Computed values

compound, system, functional, remark, result
"bare Si0.5Ge0.5(100), with buckled dimers (p(2×2))", "surface Si atom (bonded to Si and Ge, and to 2 O of the adsorbate; 0.8 Å below the adsorbate-free surface's top heavy atom) beside reacted O2 (split into O (on Si) and O (on Ge and Si)), coverage 0.82 per nm²", r²SCAN+rVV10, one random arrangement of the alloy; other products may be lower, Si–Si bond length 2.34 angstrom; internuclear distance of the silicon-germanium bond 2.49 angstrom; distance from Si to the nearest O atom of the adsorbate 1.68 angstrom; maximum bond length r_max(Si–O_ads) 1.80 angstrom
surface-fluorinated (1̄11)-oriented monoclinic HfO₂ (fluorine areal density 18.3 nm⁻²), "C atom (bonded to 3 H and N; C-N 1.49 Å) of intact adsorbed Ta(NMe2)5, adsorbed at a surface density of 0.76 × 10¹⁴ per cm²", r²SCAN ΔSCF on r²SCAN+rVV10 geometries, "its lab check passed, but had no case like this; the surface is metastable, as it has a lower form; a bond of the surface opens", BE(C 1s) relative to E_vac of the surface prior to adsorption (single-line experimental calibration) 292.10 eV
"amorphous mixed oxide of indium, gallium and zinc in the atomic proportions 1:4:1", "O atom (neighbours Ga at 1.82 Å (which has 4 O), Ga at 1.85 Å (4 O)), defect-free, melt-quenched sample 6", DFT (r2SCAN), not checked against measurements; a learned potential made the glass, initial-state chemical shift of the O 1s binding energy from its mean in the defect-free film -0.12 eV
α-cristobalite SiO₂(101) surface with 4.9 single silanol groups per nm², "band of the Si-O stretch of O bonded to B and Si (mixed with the B-O stretch of OH bonded to B and Hf; one mode per cell) at the reacting site after the step B-O-H* + HfCl4 → B-O-HfCl3* + HCl (earlier: BCl3 binds at O-H and loses Cl as HCl, then H2O replaces the grafted group's Cl with OH, releasing HCl (twice)), cell area 1.6 nm²", r²SCAN+rVV10, not checked against measurements; the product may have lower forms, IR band intensity per simulation cell (electric field along the surface normal) 0.1 km/mol
"4H-SiC(0001):OH, with a 1:1 ratio of OH to top-layer Si atoms", "ordered monolayer of the aminosilane C15H33NSi (O-H* + R-SiMe2(NMe2) → O-SiMe2R* + HNMe2, R = undec-10-enyl)", rev-vdW-DF2, "this kind of calculation missed its lab check; on the hexagonally stacked one of this polytype's two terraces; at one density or more, the reference surface relaxed to a lower form", "grafting density giving the lowest per-molecule energy (of 2.04, 2.44 and 3.05) 2.04 molecules/nm²"
ZB indium monophosphide, "P_In center, charge +1, spin 1/2, about C3v symmetry, nucleus: In with 4 P at 2.54 to 2.61 Å, 6.44 Å from the atom with the most spin, mean of 3 alike", PBEsol on HSE06 geometries, its structure isn't quite that of the measured centre; the isotropic part lacks core polarization, A_iso(¹¹⁵In) 99.1 MHz; anisotropic ¹¹⁵In hyperfine interaction constant b (A∥ = a + 2b) 4.93 MHz
In in place of one Ti atom 0.6 Å below the Si/Ti-terminated C54-TiSi2(131) surface, "axes a < b < c, In relaxes off the site", RPBE on rescaled rev-vdW-DF2 geometries, the same calculation in rev-vdW-DF2 missed its lab check on pure metals, E_form(In_Ti) with respect to InH₃(g) − 3/2 H₂(g) and solid Ti 0.56 eV; ΔE_seg (this site minus the equivalent site at 4.6 Å depth) -1.47 eV
gaseous Sc(C5HMe4)3 (C5HMe4 has SMILES Cc1c(C)c(C)[cH-]c1C), "from the R3̄ crystal, 2 f.u. per primitive cell, hypothetical, assumed isostructural with the Lu analogue", r²SCAN on an unrelaxed geometry taken from a crystal, -, relative energy of the S = 1 state with respect to the S = 0 state 152 kJ/mol
the gas-phase insertion SiCl(CH3)3 + GeH2 → CH3GeH2SiCl(CH3)CH3, -, transition-state theory with Eckart tunneling on r²SCAN-D4//ωB97X-D3(BJ), the same calculation in ωB97M-V missed its lab check on rates; may be far slower at low pressure, log₁₀ of the second-order rate constant (cm³ molecule⁻¹ s⁻¹) in the infinite-pressure limit at 100 °C -22.1; log₁₀ of the second-order rate constant (cm³ molecule⁻¹ s⁻¹) in the infinite-pressure limit at 200 °C -20.5; log₁₀ of the second-order rate constant (cm³ molecule⁻¹ s⁻¹) in the infinite-pressure limit at 300 °C -19.3; log₁₀ of the second-order rate constant (cm³ molecule⁻¹ s⁻¹) in the infinite-pressure limit at 400 °C -18.5
O vacancy near the interface of SiO₂ on Si₀.₇₅Ge₀.₂₅(110) at the in-plane lattice constant of Si, "a-SiO₂ side, 2.6 Å from interface 2, site with 2 Si nearest neighbors", HISS, one site in one model; a metastable level in HSE06; the carrier is trapped on other atoms nearby; its rebonding leaves an atom further out short of a bond; the same calculation in HSE06 missed its lab check, "trap energy ET − EV for the +2/+1 transition, with respect to the Si₀.₇₅Ge₀.₂₅ valence band 0.05 eV"
the gas-phase ion-pair formation e⁻ + Y(NEtMe)2(OH) → Y(NEtMe)(OH)⁻ + NEtMe⁺ (rearranged) + e⁻, -, r²SCAN-D4//ωB97X-D3(BJ), not checked against measurements, thermochemical threshold at 0 K 8.05 eV
a (110) superlattice of rock-salt MgO and ZnO, "1 and 1 cation planes in turn, stress-free, space group P4/mmm, pseudocubic axes a ≤ b", DFT (LDA), the same calculation in PBEsol on the r2SCAN+rVV10 structure missed its lab check, a-axis high-frequency permittivity ε∞ 4.14; high-frequency relative permittivity ε∞ in the b direction 4.14; high-frequency relative permittivity parallel to the c axis 4.15